First-principles data

Q: What does r²SCAN+U give for CaCuTeO$_5$ (C2/c)?
A: The average Bader charge of Ca is 1.65 e, the average Bader charge of Cu is 1.23 e, the average Bader charge of Te is 3.45 e and the average Bader charge of O is -1.27 e.

Task: estimate the DFT (r2SCAN) result for KAu4Sn6 (Fddd).
Answer: average Bader charge of K 0.77 e, average Bader charge of Au -0.89 e and average Bader charge of Sn 0.46 e

Task: estimate the DFT (r2SCAN) result for Sr$_5$Au$_6$ (Cmmm).
Answer: average Bader charge of Sr 1.39 e and average Bader charge of Au -1.16 e

Task: estimate the DFT (r2SCAN) result for NaOsO$_2$F$_2$ (P2$_1$/c).
Answer: average Bader charge of Na 0.91 e, average Bader charge of Os 2.48 e, average Bader charge of O -0.97 e and average Bader charge of F -0.73 e

Task: estimate the DFT (r2SCAN) result for Tm5Si3C (P63/mcm).
Answer: average Bader charge of Tm 1.56 e, average Bader charge of Si -1.92 e and average Bader charge of C -2.06 e

Task: estimate the r²SCAN+rVV10 result for Sr$_2$HgSb$_2$ (Cmc2$_1$).
Answer: average Bader charge of Sr 1.41 e, average Bader charge of Hg -0.38 e and average Bader charge of Sb -1.22 e

Task: estimate the DFT (r2SCAN) result for La2AuC2 (C2/c).
Answer: average Bader charge of La 1.67 e, average Bader charge of Au -1.19 e and average Bader charge of C -1.07 e

Task: estimate the DFT (r2SCAN) result for Hf$_5$Sn$_3$Ge (P6$_3$/mcm).
Answer: average Bader charge of Hf 1.18 e, average Bader charge of Sn -1.49 e and average Bader charge of Ge -1.42 e

Q: What does DFT (r2SCAN) give for Dy$_2$Re$_3$Si$_5$ (P4/mnc)?
A: The average Bader charge of Dy is 1.58 e, the average Bader charge of Re is -0.82 e and the average Bader charge of Si is -0.14 e.

Q: What does DFT (r2SCAN) give for Ca$_2$AuAl (Amm2)?
A: The average Bader charge of Ca is 1.35 e, the average Bader charge of Au is -2.43 e and the average Bader charge of Al is -0.27 e.

Task: estimate the r²SCAN+rVV10 result for SbI$_2$Br$_3$Cl$_6$ (C2/m).
Answer: average Bader charge of Sb 2.36 e, average Bader charge of I 0.52 e, average Bader charge of Br -0.07 e and average Bader charge of Cl -0.53 e

Task: estimate the DFT (r2SCAN) result for RhPt$_{12}$In$_3$ (P4/mmm).
Answer: average Bader charge of Rh 0.34 e, average Bader charge of Pt -0.32 e and average Bader charge of In 1.15 e